Computed values

Task: estimate the r2SCAN+rVV10 result for a surface Ti atom (bonded to 6 O; 1.4 Å below the adsorbate-free surface's top heavy atom) beside the adsorbed product of the step O-Ti(OEt)3* + H2O → O-Ti(OH)(OEt)2* + EtOH (earlier: Ti(OEt)4 monomer binds at O-H and loses OEt as EtOH) on OH-terminated anatase TiO2(001) (4.7 terminal OH nm⁻²) (adsorbate coverage of 0.78 per nm²) (remark: the real surface's full reconstruction is left out; the product may have lower forms).
Answer: Ti-O bond length (min) 1.78 Å and d_max(Ti–O) 2.44 Å

Task: estimate the r2SCAN+rVV10 result for a Ti atom (bonded to 4 O, and to N of the surface) of intact adsorbed Ti(OiPr)4 on bare β-Si3N4(0001) (coverage 0.67 per nm²) (remark: the surface is metastable, as it has a lower form).
Answer: Ti-O bond length (min) 1.78 Å, d_max(Ti–O) 2.07 Å, adsorbate–surface Ti–N bond length 1.99 Å and height h above the top non-H atom of the adsorbate-free slab 1.6 Å